r²SCAN+rVV10 gives SnGeTe2 (10-11) [R-3m, #166] (top layer a half-occupied layer of Sn, then Te) a direction-averaged surface stress (tensile positive) of -0.2 N/m.

r²SCAN gives the (101) surface of BaNi2P4 [I4/mmm] (ending in half a plane of Ba over NiP) a direction-averaged surface stress (tensile positive) of 0.3 N/m.

r²SCAN predicts that Ba3CaBi2O9 (0001) [P-3m1, #164] (top layer a half-occupied layer of Ca, then Ba) has a direction-averaged surface stress (tensile positive) of 0.1 N/m.

r²SCAN gives Ca5Pt3 (110) [I4/mcm, #140] (top layer a half-occupied layer of Ca2Pt2, then 2 Ca) a direction-averaged surface stress (tensile positive) of 1.0 N/m.

r²SCAN gives CoIr3 (101) [I4/mmm, #139] (top layer a half-occupied layer of Co, then Ir) a direction-averaged surface stress (tensile positive) of 2.1 N/m.

r²SCAN gives Li8PtO6 (10-11) [R-3, #148] (top layer Li, then O) a direction-averaged surface stress (tensile positive) of 1.1 N/m.

r²SCAN predicts that cubic Laves phase LuAl2 (100) (top layer a half-occupied layer of Lu, then 2 Al) has a direction-averaged surface stress (tensile positive) of 1.1 N/m.

r²SCAN predicts that Tb2MgGe2 (110) [P4/mbm, #127] (top layer a half-occupied layer of Mg, then Tb) has a direction-averaged surface stress (tensile positive) of 0.9 N/m.

r²SCAN gives Ag6PtF12 (11-20) [R-3, #148] (top layer Ag, then F, F, Ag and 2 F) a direction-averaged surface stress (tensile positive) of -0.2 N/m.

r²SCAN+rVV10 gives orthorhombic mercury(II) oxide (010) (top layer HgO, then HgO) a direction-averaged surface stress (tensile positive) of 0.5 N/m.

r²SCAN+rVV10 gives the (20-1) surface of antimony(III) telluride (Sb2Te3) [C2/m, #12] (top layer Te, then Sb) a direction-averaged surface stress (tensile positive) of -0.1 N/m.

r²SCAN predicts that the (010) surface of Cs2U2O7 [C2/m] (ending in Cs2U2O7 over Cs2U2O7) has a direction-averaged surface stress (tensile positive) of 0.4 N/m.